formula  case  functional  remark  isotropic ¹⁷O hyperfine coupling a [MHz]  axial ¹⁷O hyperfine coupling b (A∥ = a + 2b) [MHz]  quadrupole coupling eQVzz/h of ¹⁷O [MHz]  net spin on the atom (in its Voronoi cell) [electrons]
low quartz (SiO$_2$)  Cu$_\text{Si}$ center, charge +1, spin 2, about C2 symmetry, nucleus: O with 2 Si at 1.61 to 1.62 Å, 4.01 Å from the atom with the most spin, mean of 2 alike  DD-PBE0 on HSE06 geometries  a lower, rearranged state exists  -0.20  -1.43  -5.30  0.027